First-principles data

Task: estimate the r²SCAN+rVV10 result for an Y adatom on suspended graphene containing a divacancy (DV) (relaxed adsorption geometry).
Answer: atoms-in-molecules (AIM) charge on Y 1.79 e, Hirshfeld spin moment of Y 0.10 μ_B, total magnetic moment 1 μ_B and nearest-neighbor Y–C distance 2.25 angstrom

Task: estimate the r2SCAN result for an added Y atom in organosilicate glass (SiCOH), methyl-to-silicon ratio 2:3 (total charge +1, sample mean over the set of cells) (remark: the glass is a bond-switching model; charge or spin leaves the guest in some cells; an electronic state is unsure; a saddle is unconfirmed).
Answer: Y Bader charge, transition-state configuration of migration 2.00 e, total spin moment at the transition state (TS) of the hop 0 μ_B, Y nearest-neighbor distance at the top of the migration barrier 2.15 angstrom and glass strain energy at the top of the migration barrier 8.79 eV

Task: estimate the r²SCAN+rVV10 result for Y (single atom) / free-standing pristine 1L 1T-PtS2 (relaxed adsorption geometry).
Answer: atoms-in-molecules (AIM) charge on Y 1.89 e, Hirshfeld spin moment of Y 0.02 μ_B, total magnetic moment 1 μ_B, nearest-neighbor Y–S distance 2.52 angstrom and nearest-neighbor Y–Pt distance 2.83 angstrom

Task: estimate the r²SCAN+rVV10 result for lone Y adatom on a suspended 1T-PtSe2 sheet, one layer thick, with a single Pt vacancy (at its adsorption site for approach from above) (remark: the atom pulls one of the sheet's from its place).
Answer: atoms-in-molecules (AIM) charge on Y 1.90 e, Hirshfeld spin moment of Y 0.02 μ_B, total magnetic moment 1 μ_B and nearest-neighbor Y–Se distance 2.74 angstrom

Q: What does r2SCAN give for Y on W's site in amorphous W2N (mean over sites) (remark: a learned potential made the glass)?
A: The atoms-in-molecules (AIM) charge on Y is 1.44 e, the V_B(Y) is 12.9 Å3, the Y magnetic moment is 0.0 μ_B and the d_NN of Y is 2.45 angstrom.

Q: What does r2SCAN give for an added Y atom (bonded to 7 O at 2.20 to 2.71 Å; 3.6 Å into the amorphous Al2O3 from the electrode's outer plane) at Y on Al's site (3.6 Å into the amorphous Al2O3 from the electrode's outer plane) in a stack of sandwich of non-crystalline Al2O3 between TiN(001) slabs (oxygen content raised by 5.2 atoms per nm²) (remark: one small model of the interface; the stack has a lower, rebuilt form; includes a wider rearrangement of the stack; atoms move off their sites)?
A: The ground-state Bader charge of Y is 2.29 e and the number of electrons gained by the core-ionized atom in bands within ~1 eV of E_F is 0.33.

Task: estimate the r²SCAN+rVV10 result for one Y atom on free-standing monolayer 1H-MoS2 with O in place of both S atoms of one column (where it lands).
Answer: atoms-in-molecules (AIM) charge on Y 1.86 e, Hirshfeld spin moment of Y 0.02 μ_B, total magnetic moment 1 μ_B, nearest-neighbor Y–O distance 1.96 angstrom, nearest-neighbor Y–S distance 2.59 angstrom and nearest-neighbor Y–Mo distance 2.95 angstrom

Q: What does r2SCAN give for a F substitutional on O in cubic yttria in Ia-3, No. 206 (charge state +1)?
A: The Y Bader charge (one atom, 2.3 Å from the defect center) is 2.20 e, the mean Bader charge on 2 Y atoms at 2.4 Å from the defect centre is 2.21 e, the Y Bader charge (one atom, 2.5 Å from the defect center) is 2.20 e, the mean Bader charge on 4 O atoms at 2.9 Å from the defect centre is -1.47 e, the O Bader charge (one atom, 3.0 Å from the defect center) is -1.47 e and the O Bader charge (one atom, 3.4 Å from the defect center) is -1.47 e.

Task: estimate the r²SCAN+rVV10 result for lone Y atom on a substrate-free pristine 1H-MoTe2 single layer (relaxed adsorption geometry).
Answer: atoms-in-molecules (AIM) charge on Y 1.06 e, Hirshfeld spin moment of Y 1.33 μ_B, total magnetic moment 3 μ_B and nearest-neighbor Y–Te distance 2.96 angstrom

Q: What does r2SCAN give for Y on Cu's site at the top of the slip by 1/2[1-10] on (110) in Cu (copper) in Fm-3m, No. 225?
A: The QTAIM charge of Y in the site adjacent to the fault plane is 1.60 e, the d_min(Y–X) at the site nearest the fault plane, X = any neighboring atom is 2.552 angstrom, the net atomic charge of Y from Bader analysis, far from the fault is 1.51 e, the nearest-neighbor distance of Y far from the fault is 2.659 angstrom and the relaxation volume Ω_rel in the bulk-like region distant from the fault is 16.4 Å3.

Task: estimate the r2SCAN result for cleavage through a sheet of Y on Al sites in the (111) plane of Al (aluminum) in Fm-3m, No. 225 (yttrium sheet concentration 3.63/nm², equivalent to 1 in every 4 primitive planar cells, neutral supercell, split at an interlayer distance of 2.30 Å and then relaxed, Y on the exposed face).
Answer: partial charge on yttrium from Bader analysis 1.28 e, shortest Y-Al interatomic distance 2.899 angstrom and height of yttrium relative to the outermost substrate atom 0.67 angstrom

Q: What does r²SCAN+rVV10 give for one Y atom on free-standing pristine monolayer 1T-SnS2 (where it lands)?
A: The atoms-in-molecules (AIM) charge on Y is 1.84 e, the nearest-neighbor Y–S distance is 2.56 angstrom and the nearest-neighbor Y–Sn distance is 2.92 angstrom.